Simulation summary

| Crystal | Symmetry | System | Functional | Remark | Result |
|---|---|---|---|---|---|
| Ti3MoSi3Ge | Pmm2 | +2.4% biaxial strain parallel to (001), zero out-of-plane strain | LDA | - | calculated E_gap 0.00 eV |
| CaPbTi2O6 | Pmm2 | - | r²SCAN+rVV10 | doubtful: it includes the strain energy of another functional's geometry | enthalpy of formation -3.07 eV atom⁻¹ |
| SnSi5 | P3m1 | - | PBE | - | V/N 22.8 Å^3/atom |
| VNiSi | F-43m | +3.38% shear strain between [001] and [110] | r2SCAN | - | magnetic moment 0.33 Bohr magnetons per atom |
| Ni4GeSi3 | R3 | - | SCAN | doubtful: it includes the strain energy of another functional's geometry | enthalpy of formation -0.35 eV atom⁻¹ |
| HfZrSi2O8 | I-4m2 | - | HSE06@PBE | - | calculated E_gap 6.97 eV |
| TiPtAl2 | Fm-3m | -0.5% uniaxial strain parallel to [110] | PBE | - | V/N 15.2 Å^3/atom |
| CdHgZnTe3 | Imm2 | -1.5% biaxial strain in the (001) plane | PBEsol+U | - | calculated E_gap 0.21 eV |
| Nb2CN | Pmm2 | under biaxial strain of -2% in the (100) plane | PBE | without LO-TO splitting | highest phonon wavenumber at q = 0 (without LO–TO splitting) 632 cm^-1 |
| LiAg7 | Fm-3m | +1.6% uniaxial strain along [110], other dimensions held | PET-OMAD-S (machine-learned potential) | - | E_strained − E_unstrained 1.911 meV per atom; applied uniaxial stress (σ > 0 for tension) 2.271 GPa |
| In3GaAsSb3 | Pmm2 | shear strain of +3.6% between the [100] and [010] directions | r2SCAN | - | average nearest-neighbor distance ⟨dNN⟩ 2.722 Å; smallest first-neighbour distance of antimony 2.684 Å; longest Sb bond length in the first coordination shell 2.814 Å |
| ZrTi2CoSi4 | Pmm2 | - | LDA | - | mean density of states in a window of roughly ±0.2 eV centred on EF 0.557 states/eV per atom |